Calculated properties

According to LAK with a full core hole on r2SCAN geometries, an O atom (neighbours Ga at 1.87 Å (which has 4 O), Ga at 1.91 Å (4 O), Zn at 2.00 Å (4 O), Zn at 2.38 Å (5 O)) in amorphous Ga-Zn-O with Ga:Zn = 1:2 (undefected host, quenched structure no. 2, broadening width 1 eV, energies corrected to reproduce the experimental peak in ZnO) (remark: not checked against measurements; a learned potential made the glass) has a peak absorption cross section at the oxygen K edge (1st peak out of 2) of 1.28 Mb and an oxygen K-edge photoabsorption cross section at peak 2 of 2 of 0.97 Mb.

At the PBEsol on rescaled r2SCAN geometries level, a free-standing (101) slab, 1.12 nm thick, of Cu-Al compound CuAl₂ (I4/mcm, #140) (18 atomic planes, both surfaces ending in Al 0.34 Å above the adjacent Cu plane as cut, ordered N overlayer adsorbed on the upper surface at a coverage of 4.3 atoms nm⁻²) (remark: not checked against measurements; partly reconstructed from the ideal cut; for the clean film: partly reconstructed from the ideal cut) shows a nitrogen adsorption energy ΔE_ads per adatom (referenced to ½ N₂, negative if favorable, without zero-point correction) of -0.86 eV.

At the DD-PBE0 on HSE06 geometries level, the complex formed by a substitutional Ca impurity at the Al site and a substitutional S impurity at the N site in 2H-AlN (charge +1, spin 1/2, about Cs symmetry, nucleus: Ca with 4 N at 2.16 to 2.47 Å and 1 S at 2.47 Å, part of the defect, 2.18 Å from the atom with the most spin) shows a ⁴³Ca quadrupolar coupling constant CQ of 3.54 MHz and a net spin within the atom's Voronoi cell of 0.046 electrons.

According to B3LYP-D4/C-PCM, the intermediate in the aqueous cleavage of the Si-C bond of Si(OH)3-CF3 (a cluster model of a low-k film, as made or after a plasma) by water (3 further explicit waters, in pure water, associative path; at this point: adduct) has a Si–C(leaving group) distance of 1.977 angstrom.

At the r2SCAN ΔSCF on r2SCAN+rVV10 geometries level, a Cl atom (in Cl3Ti; bonded to Ti; accepting an H bond from O; Cl-Ti 2.46 Å) of the adsorbed product of the step O-H* + TiCl4 → O-TiCl3* + HCl on hydroxylated MgO(111) (13.1 bridging OH/nm²) (surface concentration Γ = 1.09 nm⁻²) (remark: not checked against measurements; the product may have lower forms) shows a Cl 2p3/2 core-level shift (CLS) from the line of Cl bound to Ti in gas-phase TiCl₄ of -5.48 eV, an initial-state contribution to the Cl 2p3/2 core-level shift relative to Cl bonded to Ti in gas-phase TiCl₄ of -4.69 eV and a core-hole screening part of the Cl 2p3/2 CLS relative to Cl bonded to Ti in an isolated TiCl₄ molecule of -0.79 eV.

At the HSE06 hybrid DFT level, C on Si's site next to F on C's site in 4H-SiC (P63mc) (4H polytype, charge +2, spin 1/2, on the hexagonal site of Si and the quasi-cubic site of C, about Cs symmetry, nucleus: Si with 4 C at 1.89 to 1.97 Å, 3.16 Å from the atom with the most spin) (remark: the isotropic part lacks core polarization) shows an isotropic hyperfine interaction with the ²⁹Si nucleus of -122 MHz and an anisotropic HF interaction constant b for ²⁹Si (defined by A∥ = a + 2b) of -5.35 MHz.

According to r2SCAN+rVV10, a T-phase (P42/nmc) Hf₀.₅Zr₀.₅O₂ (100) film with 12 layers of metal ions and vacuum on both sides (indexing cell: 3.6 × 3.6 × 5.2 Å, cation order: alternating Hf/Zr planes, adsorbates: none) (remark: not checked against measurements; the k-mesh can miss a band edge) has an Eea relative to the bulk conduction-band edge (mean of both sides) of 1.43 eV.

At the r2SCAN on HSE06 geometries level, the complex formed by a substitutional La impurity at the Hf site and a substitutional Zr impurity at the Hf site in monoclinic HfO₂ (P2₁/c, #14) (charge +1, spin 1, about C1 symmetry, nucleus: O with 1 O at 2.10 Å and 4 Hf at 2.20 to 2.45 Å, 4.9 Å from the atom with the most spin) shows a ¹⁷O quadrupole coupling constant of -6.39 MHz and a net spin within the atom's Voronoi cell of 0.416 electrons.